Formula; Space group; Case; Functional; Computed energy gap [eV]
FeV2; P-3m1, no. 164; 7.5 GPa; HSE06 hybrid DFT; 0.0
ZnMgP; C2/m, no. 12; -; HSE06 hybrid DFT; 0.4
SnPb2CaTe4; P4/mmm, no. 123; -; DD-RSH-CAM; 0.8
SrC2-I; -; (110) biaxial strain, ε∥ = +2.4%, ε⊥ = 0; GLLB-SC; 3.9